First-principles data

r2SCAN-L gives rhombohedral Sc2GeC [R3m, No. 160] an average volume per atom of 16.6 A^3/atom.
rev-vdW-DF2 predicts that orthorhombic Ga3AlBAs5 [Imm2, No. 44] has a theoretical min. direct gap of 0.354 eV.
PBEsol gives Zr2NbC2N [P-3m1] an average volume per atom of 11.8 A^3/atom.
PBEsol+DMFT gives hexagonal NbZr2 [P6/mmm, No. 191] a largest paramagnetic-state d-shell local moment at long times of 0.259 μB, a largest instantaneous d-electron local moment of 1.789 μB and a QP mass enhancement of 1.108.
r²SCAN predicts that trigonal ordered ZnSe0.125Te0.875 [P3m1, No. 156] (-3% biaxial strain in the (10-10) plane) (remark: without LO-TO splitting) has a highest phonon wavenumber at q = 0 (without LO–TO splitting) of 236 cm^-1.
HSE06 predicts that TaMoSi3C5 [R3m] has a ΔHf of 0.13 eV atom⁻¹.
HSE06 predicts that tetragonal RuCuGa2 [P4/mmm, No. 123] has a DOS within ~0.2 eV of EF of 0.310 states/eV per atom and a Fermi-surface average of vF of 7.924 10⁵ m/s.
PET-OMAD-S (machine-learned potential) predicts that CsNa2LaCl6 [R3] (remark: without LO-TO splitting) has a highest phonon wavenumber at q = 0 (without LO–TO splitting) of 228 cm^-1.
LDA predicts that cubic CrC (chromium monocarbide) [Fm-3m, No. 225] (remark: doubtful) has an average volume per atom of 8.0 A^3/atom.
BLYP predicts that tetragonal Sr2ZrO3F2 [P4/nmm, No. 129] has a theoretical min. direct gap of 4.302 eV.
HSE06 predicts that tetragonal ordered Ca2Sb0.5As0.5 [P4/mmm, No. 123] has a ΔHf of -0.93 eV atom⁻¹.
HSE06 predicts that tetragonal Ti2SiC [P4/mmm, No. 123] (-1% uniaxial strain along [100]) has a softest optical mode frequency at q = 0 (negative if unstable) of -79.69 cm^-1.
PBEsol gives rhombohedral PbSn [R-3m, No. 166] (-2% uniaxial strain along [1-100]) a softest optical mode frequency at q = 0 (negative if unstable) of 18.55 cm^-1.
PBEsol gives tetragonal TiSiC2 [P-4m2, No. 115] a G_VRH of 72.77 GPa, a VRH Young's modulus of 193.9 GPa, a stiffness matrix element C11 of 367.7 GPa, a stiffness matrix element C12 of 59.29 GPa and a stiffness matrix element C13 of 143.8 GPa.
RPA@PBEsol gives rhombohedral V3Fe5 [R32, No. 155] (remark: doubtful: it includes the strain energy of another functional's geometry) a ΔHf of -0.08 eV atom⁻¹.
PET-MAD-S 1.6 (machine-learned potential) gives tetragonal ordered Sn0.375Ge0.625 [P-4m2, No. 115] (+1.5% biaxial strain in the (110) plane, other dimensions held) an energy relative to the unstrained structure of 4.307 meV per atom and a mean in-plane stress σ∥ (positive = tensile) of 1.633 GPa.
PET-OMat-S (machine-learned potential) gives TiCuZnAl [Pmmm] (on the lattice of TiAuZnAl) (remark: without LO-TO splitting) a highest phonon wavenumber at q = 0 (without LO–TO splitting) of 293 cm^-1.
HSE06 gives tetragonal VIr a DOS within ~0.2 eV of EF of 0.758 states/eV per atom and a Fermi-surface average of vF of 5.910 10⁵ m/s.
r²SCAN predicts that SrCaZn2Cl8 [I-4] (+1.8% shear strain between [001] and [110]) (remark: without LO-TO splitting) has a highest phonon wavenumber at q = 0 (without LO–TO splitting) of 290 cm^-1.
OFR2 gives cubic MgAuPtAl [F-43m, No. 216] a DOS within ~0.2 eV of EF of 0.279 states/eV per atom and a Fermi-surface average of vF of 11.71 10⁵ m/s.
r2SCAN+D3(BJ) gives In3GaSe2S2 [R3m] (+1% biaxial strain in the (0001) plane) a strain along the (0001) plane normal of -0.710 %.
r2SCAN+D3(BJ)-ATM predicts that Ba2LaAsO6 [C2/m] has an electron band mass of 0.57 m0.
PBEsol+U gives trigonal LiFeF6 [P312, No. 149] (on the lattice of LiRuF6) a net magnetic moment μ of 0.38 μB per atom.
HSE06 gives rhombohedral ordered Hg0.4Zn0.6S0.2Se0.8 [R3m, No. 160] (+3.6% biaxial strain in the (11-20) plane) a theoretical min. direct gap of 0.490 eV, an energy relative to the unstrained structure of 20.57 meV per atom and a mean in-plane stress σ∥ (positive = tensile) of 3.616 GPa.